formula & space group & case & expt. & method & remark & result \\
\hline
B2AsP & P3m1 & - & - & HSE06 hybrid DFT & - & calculated E_gap 1.69 eV \\
AgC32Co8Li7O32 & #160 & - & - & r2SCAN meta-GGA & - & electronic contribution to the dielectric constant from r2SCAN 2.57 \\
Nb4O13W & #1 & compare: mixture & - & DFT (PBEsol) & - & GGA-PBEsol atomic volume 11.97 Å^3/atom; E_f (PBEsol) -2.571 eV/atom \\
BaLaSeSn2 & #129 & spin-restricted & - & r²SCAN+rVV10 & - & volume 32.2 Å^3/atom \\
CdGa4O7 (110) surface & #15 & - & - & r2SCAN meta-GGA & - & surface energy 1.25 J m⁻² \\
Cu2PtGa & P4/mmm & - & - & r²SCAN+rVV10 & - & rigidity modulus 54 GPa; Young's modulus (Y) 148 GPa \\
CaHf4N6 & P2/m & (001) surface & - & r2SCAN meta-GGA & may be polar & surface energy 2.10 J m⁻² \\
Cu2Se4SiSr & #152 & - & - & r²SCAN+rVV10, with faces that a learned potential relaxed and DFT didn't & - & E_form of a 5 nm particle from MLFF-relaxed slabs not re-relaxed in DFT -0.775 eV/atom \\
Ca2O7Sb2 & #152 & - & - & HSE06 hybrid DFT & - & calculated direct gap Eg^dir 3.64 eV; density 5.20 g/cm3; energy relative to the most stable decomposition products 6 meV/atom \\
Mg3Zr2Bi3 & P63/mcm & - & - & r²SCAN+rVV10 & - & density 7.26 g/cm3; energy relative to the most stable decomposition products 207 meV/atom; atomisation energy per atom 3.34 eV/atom; density of states at the Fermi energy 0.72 per eV per atom \\
Cd12InNTe15Zn3 & #160 & - & - & HSEsol & - & net spin moment 0.00 μB per atom \\
B2C2Mg & #17 & - & - & DFT (PBEsol) & - & volume 9.4 Å^3/atom \\
GeS2 & P42/nmc & - & GeS2 (amorphous): optical gap = 3.07 eV (298 K, Tauc gap) & HSE06 hybrid DFT & - & calculated direct gap Eg^dir 2.47 eV; calculated band gap including spin-orbit coupling 2.24 eV \\
HfPd5Tl2 & #139 & - & - & r2SCAN meta-GGA & - & enthalpy of formation -0.43 eV/atom \\
La3MgO (100) surface & #221 & - & - & r2SCAN meta-GGA & - & molecular H2 adsorption energy (DFT, r2SCAN) -0.22 eV \\
LaLiNi & #62 & - & - & r2SCAN meta-GGA & - & enthalpy of formation -0.11 eV/atom \\